Calculated properties

| Compound | Case | Method | Remark | Zn 2p3/2 BE (vs. E<sub>vac</sub> of the adsorbate-free surface, one-point calibration to experiment) [eV] |
|---|---|---|---|---|
| clean amorphous InGaZnO<sub>4</sub> | surface Zn atom (bonded to 3 O, and to Cl of the adsorbate; 1.5 Å below the adsorbate-free surface's top heavy atom; one of 2 alike) beside reacted SiMe3Cl (split into C3H9Si (on O) and Cl (on Zn)), coverage 0.86 per nm² | HSE06 ΔSCF on r2SCAN+rVV10 geometries | its lab check passed, but had no case like this; one small patch, and a learned potential made the glass; its calibration, in a metal, may not carry over; other products may be lower | 1027.60 |
| clean (10-10) surface of wurtzite ZnO | surface Zn atom (bonded to 2 O, and to N of the adsorbate; 0.2 Å above the adsorbate-free surface's top heavy atom) beside the adsorbed product of the step Hf(NMe2)4 → Hf(NMe2)3* + NMe2*, coverage 0.75 per nm² | r2SCAN ΔSCF on r2SCAN+rVV10 geometries | its lab check passed, but had no case like this; its calibration, in a metal, may not carry over; the product may have lower forms | 1026.45 |